First-principles data

With DD-RSH-CAM, we obtain for interstitial Mn in ZnTe (F-43m) (remark: the guest may have taken a host atom's site) a distance from the Mn atom to its nearest neighbour, Zn (charge +1) of 2.66 Å and a distance from the Mn atom to its nearest neighbour, Zn (charge 0) of 2.61 Å.